Calculated properties

Q: What does HSE06 on r²SCAN geometries give for an In atom (bonded to 6 O; 3.63 Å from the defect) at interstitial H (charge -1; as H on metal; nearest metals In at 1.8 Å, Zn at 2.1 Å, Ga at 2.7 Å, Zn at 3.1 Å and Ga at 3.5 Å) in In-Ga-Zn oxide (amorphous, 3:2:1 metal atomic ratio) (remark: such values missed their lab check, which had only other elements; a learned potential made the glass; usually not the lowest form at this charge; the sign means little, as η is near 1)?
A: The ¹¹⁵In quadrupole coupling C_Q (eQV_zz/h) is 157 MHz.

Q: What does r²SCAN on r²SCAN+rVV10 geometries give for a surface Al atom (bonded to 3 N, and to N of the adsorbate; 1.9 Å below the adsorbate-free surface's top heavy atom) beside intact adsorbed aniline on AlN(0001) slab with three F adatoms per four first-layer Al atoms (coverage 1.00 per nm²) (remark: the slab has an unscreened polarization field; a bond of the surface opens)?
A: The initial-state Bader charge of Al (no core hole) is 2.40 e and the final-state partial charge on Al from Bader analysis, including the charge of the core hole is 2.70 e.

Task: estimate the r²SCAN+rVV10 result for CF on α-cristobalite SiO2(101) with 2.4 trimethylsiloxy and 2.4 OH groups per nm² (coverage 0.61 per nm², intact) (remark: distant slab atoms move, so it may depend on the cell's size; one of several forms of this termination; at best metastable, as a reacted form is lower in r2SCAN+rVV10).
Answer: shortest adsorbate-surface C(ads)···H(surf) contact (non-bonded) 2.08 angstrom and largest change in C–F bond distance upon adsorption -0.003 angstrom

Q: What does transition-state theory with Eckart tunneling on r²SCAN-D4//ωB97X-D3(BJ) give for the gas-phase protolysis Hf(N(CH3)2)4 + (CH3)3CNH2 → Hf((CH3)3CNH)(N(CH3)2)3 + HN(CH3)2 (remark: the same calculation in ωB97M-V missed its lab check on rates)?
A: The common logarithm of the high-pressure limiting rate coefficient in cm³ molecule⁻¹ s⁻¹ at 100 °C is -16.7, the common logarithm of the high-pressure limiting rate coefficient in cm³ molecule⁻¹ s⁻¹ at 200 °C is -16.6, the common logarithm of the high-pressure limiting rate coefficient in cm³ molecule⁻¹ s⁻¹ at 300 °C is -16.5 and the common logarithm of the high-pressure limiting rate coefficient in cm³ molecule⁻¹ s⁻¹ at 400 °C is -16.3.

Q: What does rev-vdW-DF2 give for the decomposition of chemisorbed or physisorbed SiCl2I2 to surface-bound SiClI2 and Cl on Co/Si-terminated CoSi2(110) (remark: this method missed its lab check)?
A: The Ea from the adsorbed reactant is 0.55 eV and the energy of the activated complex relative to the reactant in the gas phase is -0.44 eV.

Q: What does RPBE//rev-vdW-DF2 give for C2H5 adsorbed on the (111) face of rhodium already covered with 1.9 cyclopentadienyl ligands per square nanometer (1.57 nm² cell) (remark: the same calculation in rev-vdW-DF2 missed its lab check on clean surfaces; the clean surface's cell may differ in width)?
A: The ΔE_ads relative to the clean surface (positive = weaker adsorption) is 0.08 eV.

Q: What does rev-vdW-DF2 give for CoCp2 adsorbed on Co/Si-terminated CoSi(100) precovered with 6.4 Cl per nm² (1.56 nm² cell) (remark: this method missed its lab check on clean surfaces; includes a transfer of charge that depends on the cell, and is probably overstated; it binds differently on the clean surface)?
A: The ΔE_ads relative to the clean surface (positive = weaker adsorption) is -0.81 eV.

Task: estimate the r²SCAN+rVV10 result for one NO molecule in amorphous Si36O75H6 cell representing SiO2 with one OH per six silicon atoms (at one cell's bottleneck, in a ring of 7 Si and 7 O atoms, centred 2.02 Å from the nearest atom of the undisturbed glass, closest contact O to H 2.38 Å, at the transition state) (remark: the glass is a bond-switching model; the search can miss sites where the gas takes an electron or reacts; the top is approximate, as no saddle converged).
Answer: largest harmonic wavenumber of the guest species with the host immobilized 1980 1/cm, rigid-host harmonic frequency ω of guest mode 2 (in descending order of frequency) 290 1/cm, harmonic vibrational frequency of the guest's 3rd highest mode with the glass atoms frozen 190 1/cm, rigid-host harmonic frequency ω of guest mode 4 (in descending order of frequency) 180 1/cm and rigid-host harmonic frequency ω of guest mode 5 (in descending order of frequency) 130 1/cm

Q: What does r²SCAN+rVV10 give for the reaction Na-O + H2 → Na-H + H-O of one molecule with one Na-O bond in amorphous Na2Si2O5 (at one 2.23 Å bond picked as typical, with the attacked Na bonded to 5 O, and the leaving O to 1 Si and 3 Na at angles of 97°, 97° and 134° to the bond) (remark: a learned potential made the glass; other bonds change too; the attacked bond doesn't fully break)?
A: The ZPE correction to the TS energy (relative to the gas-phase molecule and the empty glass) is 0.14 eV and the ZPVE contribution to the reaction energy ΔEr (w.r.t. the gas-phase reactant and guest-free glass) is 0.16 eV.

Q: What does binary-encounter-Bethe (BEB) theory on G0W0 levels//ωB97X-D3(BJ) give for gaseous Zn(dmp)2 (name: bis(3-dimethylaminopropyl)zinc) (remark: not checked against measurements)?
A: The Maxwell-averaged electron ionisation rate coefficient ⟨σv⟩ at Te = 2 eV is 1.4e-15 m³/s, the Maxwell-averaged electron ionisation rate coefficient ⟨σv⟩ at Te = 3 eV is 9.1e-15 m³/s, the Maxwell-averaged electron ionisation rate coefficient ⟨σv⟩ at Te = 5 eV is 5.2e-14 m³/s and the Maxwell-averaged electron ionisation rate coefficient ⟨σv⟩ at Te = 10 eV is 2.6e-13 m³/s.

Task: estimate the ωB97M-V/SMD//B3LYP-D4 result for the first intermediate in the aqueous cleavage of the Si-Ge bond of Si(OH)-Ge at a corner of a ten-atom cage cut from silicon and capped with H, as on a (111) face, with Si elsewhere (a cluster model of SiGe) by HF2⁻ (3 further explicit waters, etchant at 1 mol/L, associative path; at this point: adduct).
Answer: WBI of the Si–Ge bond to the leaving group 0.66, IAO partial charge of the central Si 0.87 e, IAO charge on the leaving Ge -0.15 e and bond order (Wiberg) of the new Si–F linkage 0.38

Q: What does rev-vdW-DF2 give for an ordered monolayer of the thiol C8H18S (R-SH → RS* + H*, R = octyl, H* on a surface anion) on bare RuO2(110) surface (5.1 molecules per nm², 2 per cell) (remark: r2SCAN+rVV10's magnetism here may be an artefact; a packing that reacted further is lower, so the layer may not last; without spin, though the layer may be magnetic)?
A: The number of gauche defects in the tails is 0 per cell, the average number of bonds to the surface is 1 per molecule and the bond length ⟨r(S_mol–Ru_surf)⟩ is 2.32 angstrom.

Task: estimate the DD-RSH-CAM result for Be on Ta's site in ferroelectric LiTaO3 (R3c) (remark: the carriers may be the host's own; a charge may not be stable).
Answer: charge-state transition level (3+/2+) referenced to the VBM 1.30 eV and charge-state transition level (3+/2+) under the CBM 5.24 eV

Task: estimate the CCSD(T) with measured sublimation enthalpies and rev-vdW-DF2's formation energy of the solid result for the reaction Ni(CH2CHCH2)Cp(g) + 2 SiH3CH3(g) → NiSi2(s) + CpH(g) + 3/2 C2H2(g) + 7/2 H2(g) + 2 CH3(g).
Answer: ΔHr at 298 K 5.44 eV

Q: What does PBEsol ΔSCF on r²SCAN+rVV10 geometries give for a surface Hf atom (bonded to 6 O, and to F of the adsorbate; 1.2 Å below the adsorbate-free surface's top heavy atom) beside intact adsorbed hexafluorobutadiene on bare monoclinic HfO2(001) (coverage 0.95 per nm²) (remark: its lab check passed, but had no case like this; the surface is metastable, as it has a lower form; its calibration, in a metal, may not carry over; at best metastable, as a reacted form is lower; a bond of the surface opens; less sure for a transition metal in a compound)?
A: The binding energy Eb of the hafnium 4f7/2 level with respect to the vacuum level of the surface without adsorbates (calibrated to one measured line) is 22.01 eV.

Task: estimate the r²SCAN ΔSCF on r²SCAN+rVV10 geometries result for a C atom (in C3H7O; bonded to 3 H and C; one of 2 alike) of reacted acetone (turned into C3H7O (with H from the slab, on Si)) on H–Si(111) (one Si–H bond per top-layer atom) (coverage 0.87 per nm²) (remark: other products may be lower).
Answer: binding energy Eb of the carbon 1s level with respect to the vacuum level of the surface without adsorbates (calibrated to one measured line) 289.47 eV